First-principles data

An oxygen divacancy (VO–VO) in monoclinic zirconium oxide (space group P2₁/c, no. 14) (charge +1, spin 1/2, on the O site with 4 Zr at a mean 2.21 Å and the O site with 3 Zr at a mean 2.09 Å, about C1 symmetry, nucleus: Zr with 6 O at 2.05 to 2.18 Å, 4.14 Å from the atom with the most spin) was studied in HSE (remark: hardly checked against measurements for such a metal; the orbital term is left out, and may be large; the isotropic part lacks core polarization), where its axial ⁹¹Zr hyperfine coupling b (A∥ = a + 2b) equals -8.79 MHz.